La3Ni2Si3 (Cmcm), (110) surface, 7.6 Å film / r2SCAN meta-GGA / work function 3.05 eV
tetragonal Ba2HfO4(0 0 1) surface (#139), 13.3 Å thick film / revTPSS / calculated band gap 2.98 eV
orthorhombic CaO2(1 0 0) surface (#33), 3.5 Å thick film / TM / ionization energy 5.19 eV
orthorhombic MnFe7(1 0 0) surface (#65), 5.6 Å thick film / DFT (PBEsol) / calculated band gap 0.00 eV
rhombohedral CaY2ZrO6 (#146), Ti substitutional on Y (site 2 of 2), substitution level 1/8 / r2SCAN meta-GGA / net spin moment of the cell 1 μB / largest spin moment on one atom 0.736 μB
trigonal TiNbCAs(11-20) surface (#164), 8.1 Å thick film / optB88-vdW / work function 4.16 eV
Ti2In5, film with its surfaces parallel to the (100) planes, ~10 Å thick, outermost In replaced by Zn / HSE12s / calculated band gap 0.00 eV
Ga2Se5 (I4/m), Sn substituting for Ga, 1 in 8 / DFT-LDA / calculated widest gap near the Fermi level 0.917 eV / calculated gap between filled and empty levels 0.000 eV
HfTi2C (Cmmm), (100) surface, 11.4 Å film / HSE06 hybrid DFT / work function 4.03 eV
monoclinic Ni5Ge (#12) / DFT (PBEsol) / energy of formation -0.19 eV/atom
tetragonal CoPtNi2Al4(1 1 0) surface (#99), 4.1 Å thick film / r2SCAN meta-GGA / largest spin moment on one atom 1.742 μB
La2YPt2 (P4/mbm), neutral Y-on-La antisite, 30-atom cell, from the pure elements / r2SCAN meta-GGA / defect formation energy -0.10 eV
orthorhombic La3PAs2(0 0 1) surface (#71), 6.4 Å thick film / r2SCAN meta-GGA / work function 3.47 eV
tetragonal HfAuIn(1 1 0) surface (#139), 9.5 Å thick film / PET-OMat-S (machine-learned potential) / surface energy 1.03 J/m2
monoclinic HfTa3N6 (#11), neutral N monovacancy (site 5 of 6), 40-atom supercell, referenced to the pure elements / DFT (PBEsol) / defect formation energy 2.67 eV
monoclinic ordered Hf0.2Zr0.8Se2 (#12), freestanding sheet, 2 layers thick / PET-OMat-S+D3(BJ) (machine-learned potential) / cleavage energy 0.47 J/m2